Task: estimate the DFT (r2SCAN) result for the Mössbauer signal from 99Ru nuclei in rhombohedral SrRuIr2Ga4 (space group R-3m, no. 166).
Answer: isomer shift against Ru metal (Ru) -0.71 mm/s, quadrupole coupling (Ru) -0.23 mm/s, field gradient Vzz (Ru) -2.92 ×10²¹ V/m² and field gradient's asymmetry (Ru) 0.00